DFT (r2SCAN) predicts that Re on the Mn site in MnAgAl2 (P4/mmm) (1 in 8) has a mean density of states in a window of roughly ±0.4 eV centred on EF of 0.344 states/eV per atom, a spin polarisation of the electronic states near the Fermi level of -0.85 %, a cell spin magnetic moment of 20.38 μ_B and a maximum local spin moment of 3.110 μ_B. WC gives Au on the Cu site (site 2 of 3) in AgCu5 (Cmmm) (1 in 30) a mean density of states in a window of roughly ±0.4 eV centred on EF of 0.285 states/eV per atom. DFT (PBEsol) gives Rh2Sn3Pb (Fmm2) a mean density of states in a window of roughly ±0.4 eV centred on EF of 0.438 states/eV per atom and an alloy formation enthalpy from the I4/mcm parent compounds RhSn2 and RhPb2 of 13.25 meV atom⁻¹. DFT (r2SCAN) gives SrPt3Si2 (P63/mmc) (remark: doubtful) a mean density of states in a window of roughly ±0.4 eV centred on EF of 0.399 states/eV per atom. DFT (r2SCAN) gives Ti on the Hf site in HfNbNiGe2 (C2/m) (1 in 6) a mean density of states in a window of roughly ±0.4 eV centred on EF of 0.489 states/eV per atom. r2SCAN+SOC gives neutral interstitial Sb in HfZrSbAs (P-3m1) (32-atom cell) a mean density of states in a window of roughly ±0.4 eV centred on EF of 0.380 states/eV per atom. hybrid DFT (HSE06) gives Co on the Pt site in MgPtIn4 (I4/mcm) (1 in 4) a mean density of states in a window of roughly ±0.4 eV centred on EF of 0.394 states/eV per atom. DFT (r2SCAN) predicts that Li on the Au site in La6Ir2CoAu (R3) (1 in 4) has a mean density of states in a window of roughly ±0.4 eV centred on EF of 0.785 states/eV per atom. v2-sregTM gives Hf3RhCu2Al3 (P31m) a mean density of states in a window of roughly ±0.4 eV centred on EF of 0.637 states/eV per atom. TM predicts that TiNbNi2Si4 (P4mm) has a mean density of states in a window of roughly ±0.4 eV centred on EF of 0.652 states/eV per atom. rVV10 predicts that P on the Se site (site 1 of 3) in Nb2W2S5Se3 (P1) (1 in 6) has a mean density of states in a window of roughly ±0.4 eV centred on EF of 0.564 states/eV per atom. HISS gives neutral Al on the Mo site (site 1 of 2) in Mo5RuAl2 (P-4m2) (32-atom cell) a mean density of states in a window of roughly ±0.4 eV centred on EF of 0.374 states/eV per atom. vdW-DF3-opt1 predicts that Pt substituting for Ir (site 1 of 3) in Ir5Al (Cmmm) (1 in 30) has a mean density of states in a window of roughly ±0.4 eV centred on EF of 0.883 states/eV per atom. DFT (r2SCAN) predicts that Ca2LaPt2 (I4/mmm) has a mean density of states in a window of roughly ±0.4 eV centred on EF of 0.602 states/eV per atom. DFT-LDA gives neutral Mg on the Au site (site 3 of 3) in Sr2MgAu4Ge3 (P-4m2) (30-atom cell) a mean density of states in a window of roughly ±0.4 eV centred on EF of 0.404 states/eV per atom. hybrid DFT (HSE06) gives Cu substituting for Ni (4-fold site) in Sr2RhNi3Sb4 (C222) (1 in 9) a mean density of states in a window of roughly ±0.4 eV centred on EF of 0.415 states/eV per atom. hybrid DFT (HSE06) predicts that Sb on the Bi site (site 2 of 2) in Sr3BiO6 (R-3) (1 in 4) has a mean density of states in a window of roughly ±0.4 eV centred on EF of 0.712 states/eV per atom. optB88-vdW predicts that Au on the Ta site in hexagonal TaB2 (1 in 24) has a mean density of states in a window of roughly ±0.4 eV centred on EF of 0.308 states/eV per atom. DFT (r2SCAN) predicts that neutral Mo on the Nb site in Nb3Mo5 (Im-3m) (32-atom cell) has a mean density of states in a window of roughly ±0.4 eV centred on EF of 0.539 states/eV per atom. BEEF-vdW predicts that LuPdSi (Fdd2) has a mean density of states in a window of roughly ±0.4 eV centred on EF of 0.571 states/eV per atom. BEEF-vdW predicts that TaZn3 (P63/mmc) has a mean density of states in a window of roughly ±0.4 eV centred on EF of 0.372 states/eV per atom. v2-sregTM predicts that Mg on the Ag site in Ca5Ag2Cd (Fmmm) (1 in 8) has a mean density of states in a window of roughly ±0.4 eV centred on EF of 0.744 states/eV per atom. DFT (PBEsol) gives Ga on the Al site (next to 6 Al, 2 Cu and 6 Ni) in CoNi3Cu2Al6 (Amm2) (1 in 12) a mean density of states in a window of roughly ±0.4 eV centred on EF of 0.393 states/eV per atom. DFT-LDA gives Au on the Pd site (site 1 of 3) in Ca6Pd5 (C2/m) (1 in 15) a mean density of states in a window of roughly ±0.4 eV centred on EF of 0.397 states/eV per atom.